Computed values

When Sn2Sb3O10 [C2/m] is calculated with r2SCAN, the formation enthalpy is -1.52 eV atom⁻¹.
We ran r2SCAN on a neutral Sn vacancy (site 1 of 3) in Sn3Si7 [Imm2] (30-atom cell) and found that its average outward breathing displacement of the defect's nearest neighbours is -0.795 Å and its largest host-atom relaxation distance is 2.566 Å.
We ran r2SCAN on monoclinic Y₄GaAsS₂ [P2/m, No. 10] and found that its a-axis lattice constant is 7.048 Å, its unit-cell edge length b is 3.968 Å and its length of lattice vector c is 7.049 Å.
We ran PBEsol on V_Sc× (site 2 of 2) in rhombohedral Sc₂SbS [R3m, No. 160] (28-atom cell) and found that its density of electronic states g(E) within roughly 0.4 eV on either side of the Fermi level is 0.649 states/eV per atom.
We ran HSE06 on B_P× (site 2 of 6) in monoclinic GaB₅P₆ [Cm, No. 8] (24-atom cell) and found that its calculated widest DOS gap near the Fermi level E_F is 0.515 eV and its calculated occupied-unoccupied gap is 0.000 eV.
We ran HSE06 on a slab model of the (001) surface of Au₂Ag₃Zn₆ (about 10 Å thick (on the ordered crystal's own axes)) and found that its calculated band gap is 0.00 eV.
We ran PBEsol on Al_W in 2H-WTe₂ [P6₃/mmc, No. 194] (1 in 8) (remark: doubtful: the moment doesn't fit the electron count, so bands are partly filled on this k-mesh) and found that its calculated occupied-unoccupied gap is 0.000 eV.
We ran PBEsol on monoclinic V₂Co₃ [P2₁/m, No. 11] and found that its density of electronic states g(E) within roughly 0.4 eV on either side of the Fermi level is 1.262 states/eV per atom.
When hexagonal Mo₃Ru₂Ni [P6̄m2, No. 187] is calculated with r2SCAN+rVV10, the atomic volume is 14.0 Å^3/atom.
When W_Al× in trigonal W₂Mo₃AlN₆ [P3m1, No. 156] (48-atom cell, from the pure elements) is calculated with HSE06 (remark: doubtful: it includes the strain energy of another functional's geometry), the formation energy is 2.36 eV.
We ran r2SCAN on Sc2IrCo [Fm-3m] and found that its magnetization M is 0.10 μB/atom.
When the (110) surface of tetragonal La₅Cu₄Zn [P4/mmm, No. 123] (5.1 Å film) is calculated with HSEsol (remark: doubtful: it includes the strain energy of another functional's geometry), the surface energy per unit area is 0.88 J/m^2.
We ran PBEsol on rhombohedral Ca₂AuO₂Br [R3̄m, No. 166] and found that its formation enthalpy is -2.11 eV atom⁻¹.
When monoclinic Ag₂Cd₄Tl₂S₇Cl [Cm, No. 8] (close pair) is calculated with r2SCAN+D4, the calculated widest DOS gap near the Fermi level E_F is 0.693 eV and the calculated occupied-unoccupied gap is 0.429 eV.
We ran PBEsol on V_N× (site 2 of 7) in monoclinic Ga₄Al₄N₇As [Cm, No. 8] (32-atom cell) and found that its density of electronic states g(E) within roughly 0.4 eV on either side of the Fermi level is 0.084 states/eV per atom.
When the (100) surface of tetragonal GaAl₄P₂As₃ [I4̄m2, No. 119] (7.9 Å film) is calculated with PET-MAD-S 1.6 (machine-learned potential), the surface energy per unit area is 0.87 J/m^2.
We ran HSEsol on the (110) surface of tetragonal V₄Mo₅ [I4/mmm, No. 139] (19.4 Å film) and found that its calculated band gap is 0.00 eV.
When a neutral Ru-on-Ge antisite in BaRu2Ge2 [Fddd] (30-atom cell) is calculated with PBEsol, the density of electronic states g(E) within roughly 0.4 eV on either side of the Fermi level is 0.480 states/eV per atom.
We ran EAM (force field) on tetragonal ordered TaW₀.₂Mo₀.₈ [P4/mmm, No. 123] and found that its polycrystalline shear modulus in the Voigt-Reuss-Hill approximation is 89.82 GPa, its Hill Young's modulus E_H is 237.4 GPa, its C11 is 319.8 GPa, its C12 is 173.0 GPa, its C13 is 173.3 GPa and its C33 is 320.3 GPa.
We ran r2SCAN+rVV10 on the (010) surface of monoclinic Zr₈N₂O [C2/m, No. 12] (11.5 Å film) and found that its surface energy per unit area is 2.38 J/m^2.
When V_Na× (7-fold site) in orthorhombic Na₂PtTe₂ [Cmc2₁, No. 36] (30-atom cell, from the pure elements) is calculated with PBEsol, the formation energy is 1.89 eV.
We ran r2SCAN+D3(BJ) on orthorhombic K₂P₃ [Fddd, No. 70] and found that its calculated widest DOS gap near the Fermi level E_F is 1.256 eV and its calculated occupied-unoccupied gap is 1.256 eV.
We ran r2SCAN on the (112̄0) surface of rhombohedral PtNi₃ [R3̄m, No. 166] (7.8 Å film) and found that its electron work function is 4.50 eV.
We ran r2SCAN+rVV10 on the (112̄0) surface of rhombohedral NiCuAl₃ [R3m, No. 160] (6.9 Å film) and found that its calculated band gap is 0.00 eV.
When the (100) surface of Ir2Ni8Zn [C2/m] (12.2 Å film) is calculated with HSE06 (remark: doubtful: it includes the strain energy of another functional's geometry), the surface energy per unit area is 0.86 J/m^2.
When a neutral Te vacancy in LiCu3TiTe4 [P-43m] (36-atom cell, from the pure elements) is calculated with SCAN+rVV10 (remark: doubtful: it includes the strain energy of another functional's geometry), the formation energy is 3.82 eV.
When tetragonal NbRuRhAl [P4mm, No. 99] is calculated with PET-OMat-S (machine-learned potential), the lowest optical phonon frequency at Γ (imaginary shown as negative) is 125.2 cm-1.
When tetragonal Sc₅RuAl₄ [P4/mmm, No. 123] is calculated with HSE06 (remark: doubtful: it includes the strain energy of another functional's geometry), the formation enthalpy is -0.61 eV atom⁻¹.
When I substituting for Cl in AuCl [I41/amd] (25% I) is calculated with HSE06, the calculated widest DOS gap near the Fermi level E_F is 3.362 eV and the calculated occupied-unoccupied gap is 3.362 eV.
When the (110) surface of tetragonal Ag₄Sn [I4/m, No. 87] (4.6 Å film) is calculated with PBEsol (remark: doubtful), the density of electronic states g(E) within roughly 0.2 eV on either side of the Fermi level is 0.433 states/eV per atom.
We ran HSE06 on monoclinic Cs₆Tl₃Ti₃Br₁₆Cl₂ [Cm, No. 8] (close pair) and found that its calculated occupied-unoccupied gap is 2.626 eV, its net spin magnetisation per cell is 3 μB and its maximum local spin moment is 0.919 μB.
We ran LDA on the (101) surface of tetragonal Pu₂Pd₂In [P4/mbm, No. 127] (5.2 Å film) (remark: not the ground state) and found that its density of electronic states g(E) within roughly 0.2 eV on either side of the Fermi level is 3.784 states/eV per atom, its spin polarization ratio near the Fermi energy is 87.84 % and its maximum local spin moment is 5.000 μB.